Calculated properties

crystal	system	theory	remark	result
the reaction CH3* → CH2* + H* on Mo(110) precovered with 5.3 CH3 per nm²	1.12 nm² cell	rev-vdW-DF2	this method missed its lab check on clean surfaces' barriers; the layer rearranges into a higher form than its reference, and a lower one may exist	reverse activation barrier from the separately adsorbed products 1.04 eV
methylated amorphous SiO2 (a model of SiOCH), with 2.8 Si-CH3 and 1.4 OH per nm²	reaction O-H* + HfCp(OMe)3 → O-Hf(C5H5)(OMe)2* + MeOH (HfCp(OMe)3 = (cyclopentadienyl)trimethoxohafnium), 1.45 nm² cell	ωB97M-V//r2SCAN+rVV10	not checked against measurements; one patch of a glass that a learned potential made; the slab may have a lower form	final-state energy with products adsorbed, relative to reactants at infinite separation -1.47 eV; reaction energy between isolated reactants and isolated products -0.86 eV; energy cost of desorbing the volatile by-product 0.60 eV